Simulation summary

* (111) Ba₂HfTaO₆ surface (No. 225): DFT-r2SCAN surface energy per unit area 1.46 J/m²
* Ru₂HfSi (No. 225): r2SCAN+rVV10 mass density 11.78 g/cc, energy above the lowest-energy combination of other phases -88 meV per atom, cohesive energy of the solid 7.08 eV/atom